Compound, System, Theory, Remark, Lattice const. [Å], Distance between the top and bottom atomic planes [Å], Height of the middle anion above the metals' mean [Å], out-of-plane 2D polarization (positive upward) [pC/m], Electrostatic potential difference (top vacuum minus bottom vacuum) [V]
α-In₂Se₃-type monolayer of Al₂SSe₂ (S-Al-Se-Al-Se from the bottom), "optimized from a polar initial structure, lower metal tetrahedrally and upper metal octahedrally coordinated", r²SCAN, not checked against measurements; another form is lower than the polar one, 3.690, 6.08, 0.349, -17.88, -2.019